formula & symmetry & system & method & remark & result \\
\hline
Be2PN3 & Cmc21 & Mg on Be's site & r2SCAN with HSE06 band edges & further charges may be stable & donor level (0/+1) above E$_{v}$ 0.34 eV; donor level (0/+1) below E$_{c}$ 5.99 eV \\
AgTaO$_{3}$ & R-3c, no. 167 & Ta monovacancy & DFT-HSE06 & - & transition level (−3/+3) above E$_{v}$ 0.91 eV; transition level (−3/+3) below E$_{c}$ 2.46 eV; transition level (−4/−3) above E$_{v}$ 1.05 eV; transition level (−4/−3) below E$_{c}$ 2.33 eV; transition level (−5/−4) above E$_{v}$ 1.13 eV; transition level (−5/−4) below E$_{c}$ 2.25 eV \\
Ag$_{2}$Zr(SeO$_{3}$)$_{2}$F$_{2}$ & Cmce, no. 64 & O monovacancy, 16g site at (0.18, 0.07, 0.49) & r2SCAN with HSE06 band edges & further charges may be stable & double donor level (+1/+2) above E$_{v}$ 0.80 eV; double donor level (+1/+2) below E$_{c}$ 2.95 eV; donor level (0/+1) above E$_{v}$ 1.68 eV; donor level (0/+1) below E$_{c}$ 2.08 eV \\
TaVO$_{5}$ & P2$_{1}$/c, no. 14 & N atom occupying an O lattice site, Wyckoff position 4e at (0.2, 0.25, 0.37) & DFT-HSE06 & - & triple donor level (+2/+3) above E$_{v}$ 1.12 eV; triple donor level (+2/+3) below E$_{c}$ 2.48 eV \\